Computed values

DFT (LDA) gives the (110) surface of B2 RuSi (film 12.5 angstroms in thickness) an electron work function of 5.4 eV.

DFT-PBE predicts that the (110) surface of TaWMo2 [Fm-3m, no. 225] (film 9.0 angstroms in thickness) has an electron work function of 4.6 eV.

PBE+D3(BJ) predicts that a sheet of TiPS3 [R-3] (3 layers) has an electron work function of 4.2 eV.

DFT-PBE predicts that the (11-20) surface of WSiC2 [P3m1, no. 156] (film 4.6 angstroms in thickness) has an electron work function of 4.4 eV.

DFT (LDA) gives the (111) surface of NiSi2 [Fm-3m] (9.4 Å film) an electron work function of 4.7 eV. As measured, NiSi2 (Fm-3m) has a work function of 5.03 eV.

rSCAN predicts that the (0001) surface of D019 NbCo3 (film 4.1 angstroms in thickness) has an electron work function of 4.8 eV.

DFT-PBE gives the (010) surface of WRuO4 [Cmmm] (10.2 Å film) an electron work function of 5.3 eV.

DFT-PBE gives the (110) surface of Fe2CoPd [P4/mmm, no. 123] (film 5.8 angstroms in thickness) an electron work function of 4.7 eV.